First-principles data

When the (Si_C + V_C) complex in diamond (C) (charge -1, spin 1/2, about C2h symmetry, nucleus: C with 4 C at 1.53 to 1.55 Å, 2.47 Å from the atom with the most spin, mean of 4 alike) is calculated with r2SCAN on HSE06 geometries (remark: in a test radical the isotropic part was over 25% off the all-electron value), the isotropic ¹³C hyperfine coupling constant is 6.94 MHz and the ¹³C anisotropic hyperfine parameter b (A∥ = a + 2b) is 2.13 MHz.